{"formula": "AuAsO4", "sg": "I-4", "case": "(100) surface, 9.0 Å film", "xc": "r2SCAN+D3(BJ)", "surface energy γ [J m-2]": 0.60}
{"formula": "Sc2RuZn2", "sg": "I4/mmm", "case": "(1 0 1) surface plane, 12.6 Å film", "xc": "SG4", "remark": "doubtful: it includes the strain energy of another functional's geometry", "surface energy γ [J m-2]": 1.96}
{"formula": "actinium oxybromide", "sg": "P4/nmm", "case": "(1 0 0) surface plane, 4.3 Å film", "xc": "r2SCAN+D3(BJ)-ATM", "surface energy γ [J m-2]": 0.60}
{"formula": "AuSb", "sg": "R-3m", "case": "(11-20) surface plane, 4.1 Å film", "xc": "r²SCAN", "surface energy γ [J m-2]": 0.44}